First-principles data

1. Pca2₁ Hf$_{0.5}$Zr$_{0.5}$O$_{2}$ with La on 9.38% and V on 9.38% of the cation sites, stress-free, one quasi-random Hf13Zr13La3V3O64 cell, single domain, axis 1 the long one and 3 along the polarization as counted from fluorite: DFT-r2SCAN (remark: not checked against measurements; the polar phase is strongly distorted) elastic constant C$_{44}$ 63 GPa, elastic constant C$_{55}$ 13 GPa, elastic constant C$_{66}$ 61 GPa
2. polar orthorhombic (Pca21) HfO2 with Ca on 3.12% of the cation sites, compensating vacancies on 1.56% of the O sites and uncompensated vacancies on 3.12% of the O sites, stress-free, one quasi-random Hf31CaO61 cell, single domain, axis 1 the long one and 3 along the polarization as counted from fluorite: r²SCAN+rVV10 (remark: not checked against measurements) elastic constant C$_{44}$ 90 GPa, elastic constant C$_{55}$ 87 GPa, elastic constant C$_{66}$ 124 GPa
3. Pca21-phase Hf$_{0.5}$Zr$_{0.5}$O$_{2}$ doped with 6.25% Gd and 3.12% Si (cation-site basis) and containing 1.56% compensating O vacancies (O-site basis), stress-free, one quasi-random Zr15Hf14Gd2SiO63 cell, single domain, axis 1 the long one and 3 along the polarization as counted from fluorite: DFT-HSE06 (remark: not checked against measurements) elastic constant C$_{44}$ 77 GPa, elastic constant C$_{55}$ 64 GPa, elastic constant C$_{66}$ 103 GPa
4. cation–anion codoped Pca2₁ ZrO$_{2}$ (Y on 3.12% of cation sites, H on 1.56% of anion sites), stress-free, one quasi-random Zr31YO63H cell, single domain, axis 1 the long one and 3 along the polarization as counted from fluorite: r²SCAN+rVV10 (remark: not checked against measurements) elastic constant C$_{44}$ 86 GPa, elastic constant C$_{55}$ 87 GPa, elastic constant C$_{66}$ 122 GPa
5. polar orthorhombic (Pca21) HfO2 with Al on 9.38% of the cation sites and V on 9.38% of the cation sites, stress-free, one quasi-random Hf26Al3V3O64 cell, single domain, axis 1 the long one and 3 along the polarization as counted from fluorite: DFT-PBEsol (remark: not checked against measurements) elastic constant C$_{44}$ 65 GPa, elastic constant C$_{55}$ 45 GPa, elastic constant C$_{66}$ 74 GPa
6. Pca2₁ ZrO$_{2}$ with Si on 3.12% and Ce on 3.12% of the cation sites, stress-free, one quasi-random Zr30SiCeO64 cell, single domain, axis 1 the long one and 3 along the polarization as counted from fluorite: DFT (LDA) (remark: not checked against measurements) elastic constant C$_{44}$ 79 GPa, elastic constant C$_{55}$ 79 GPa, elastic constant C$_{66}$ 115 GPa
7. Ho-substituted polar orthorhombic ZrO$_{2}$ with Ho on 12.5% of cation sites and 3.12% of the O sites vacant to compensate it, stress-free, one quasi-random Zr28Ho4O62 cell, single domain, axis 1 the long one and 3 along the polarization as counted from fluorite: r²SCAN+rVV10 (remark: not checked against measurements; a more distorted form of the stress-free polar phase is lower) elastic constant C$_{44}$ 71 GPa, elastic constant C$_{55}$ 68 GPa, elastic constant C$_{66}$ 100 GPa
8. Al-doped ferroelectric ZrO$_{2}$ (Pca21, 12.5% cation substitution, 3.12% of O sites vacant for charge compensation) with dopants filling adjacent (001) cation planes one after another, stress-free, Zr28Al4O62 cell, single domain, axis 1 the long one and 3 along the polarization as counted from fluorite: r²SCAN+rVV10 (remark: not checked against measurements; the polar phase is strongly distorted) elastic constant C$_{44}$ 61 GPa, elastic constant C$_{55}$ 35 GPa, elastic constant C$_{66}$ 91 GPa
9. polar orthorhombic (Pca21) Hf0.25Zr0.75O2 with Ba on 3.12% of the cation sites and compensating vacancies on 1.56% of the O sites, stress-free, one quasi-random Zr24Hf7BaO63 cell, single domain, axis 1 the long one and 3 along the polarization as counted from fluorite: DFT-PBEsol (remark: not checked against measurements) elastic constant C$_{44}$ 81 GPa, elastic constant C$_{55}$ 79 GPa, elastic constant C$_{66}$ 110 GPa
10. cation–anion codoped Pca2₁ Hf$_{0.5}$Zr$_{0.5}$O$_{2}$ (Al on 3.12% of cation sites, H on 1.56% of anion sites), stress-free, one quasi-random Zr16Hf15AlO63H cell, single domain, axis 1 the long one and 3 along the polarization as counted from fluorite: DFT-PBEsol (remark: not checked against measurements) elastic constant C$_{44}$ 85 GPa, elastic constant C$_{55}$ 84 GPa, elastic constant C$_{66}$ 123 GPa
11. Pca21-phase HfO$_{2}$ doped with 12.5% Y and 6.25% Ge (cation-site basis) and containing 3.12% compensating O vacancies (O-site basis), stress-free, one quasi-random Hf26Y4Ge2O62 cell, single domain, axis 1 the long one and 3 along the polarization as counted from fluorite: DFT-HSE06 (remark: not checked against measurements) elastic constant C$_{44}$ 64 GPa, elastic constant C$_{55}$ 63 GPa, elastic constant C$_{66}$ 95 GPa
12. Pca2₁ HfO$_{2}$ with Sr on 6.25% and W on 6.25% of the cation sites, stress-free, one quasi-random Hf28Sr2W2O64 cell, single domain, axis 1 the long one and 3 along the polarization as counted from fluorite: DFT-PBEsol (remark: not checked against measurements) elastic constant C$_{44}$ 82 GPa, elastic constant C$_{55}$ 78 GPa, elastic constant C$_{66}$ 115 GPa
13. polar orthorhombic (Pca21) HfO2 with La on 12.5% of the cation sites and compensating vacancies on 3.12% of the O sites, with the dopants filling adjacent cation planes in turn, normal to the polar phase's c axis, stress-free, Hf28La4O62 cell, single domain, axis 1 the long one and 3 along the polarization as counted from fluorite: DFT-PBEsol (remark: not checked against measurements; the polar phase is strongly distorted) elastic constant C$_{44}$ 70 GPa, elastic constant C$_{55}$ 65 GPa, elastic constant C$_{66}$ 87 GPa
14. Pca2₁ ZrO$_{2}$ with Ba on 3.12% and Mo on 3.12% of the cation sites, stress-free, one quasi-random Zr30BaMoO64 cell, single domain, axis 1 the long one and 3 along the polarization as counted from fluorite: DFT-PBEsol (remark: not checked against measurements) elastic constant C$_{44}$ 75 GPa, elastic constant C$_{55}$ 72 GPa, elastic constant C$_{66}$ 106 GPa
15. Pca2₁ Hf$_{0.5}$Zr$_{0.5}$O$_{2}$ with Mg on 6.25% and Ta on 12.5% of the cation sites, stress-free, one quasi-random Hf13Zr13Ta4Mg2O64 cell, single domain, axis 1 the long one and 3 along the polarization as counted from fluorite: DFT-r2SCAN (remark: not checked against measurements) elastic constant C$_{44}$ 86 GPa, elastic constant C$_{55}$ 78 GPa, elastic constant C$_{66}$ 118 GPa
16. polar orthorhombic (Pca21) Hf0.5Zr0.5O2 with La on 12.5% of the cation sites and Mo on 6.25% of the cation sites, stress-free, one quasi-random Hf13Zr13La4Mo2O64 cell, single domain, axis 1 the long one and 3 along the polarization as counted from fluorite: DFT-PBEsol (remark: not checked against measurements) elastic constant C$_{44}$ 67 GPa, elastic constant C$_{55}$ 53 GPa, elastic constant C$_{66}$ 89 GPa
17. polar orthorhombic (Pca21) HfO2 with Y on 3.12% of the cation sites and F on 1.56% of the anion sites, stress-free, one quasi-random Hf31YO63F cell, single domain, axis 1 the long one and 3 along the polarization as counted from fluorite: r²SCAN+rVV10 (remark: not checked against measurements) elastic constant C$_{44}$ 97 GPa, elastic constant C$_{55}$ 97 GPa, elastic constant C$_{66}$ 138 GPa
18. polar orthorhombic (Pca21) Hf0.5Zr0.5O2 with La on 12.5% of the cation sites and F on 6.25% of the anion sites, stress-free, one quasi-random Hf14Zr14La4O60F4 cell, single domain, axis 1 the long one and 3 along the polarization as counted from fluorite: r²SCAN+rVV10 (remark: not checked against measurements) elastic constant C$_{44}$ 81 GPa, elastic constant C$_{55}$ 75 GPa, elastic constant C$_{66}$ 99 GPa